DFT results

rhombohedral AlF3 by r²SCAN+rVV10 => density 3.35 g/cm³, energy above competing phases -3839 meV/atom, cohesive energy 5.51 eV/atom; vs lab value: density = 3.07 g/cm³ (288 to 298 K), cohesive energy = 2067.5 kJ/mol, or 5.3571 eV per atom (298.15 K, enthalpy of atomisation at 298 K)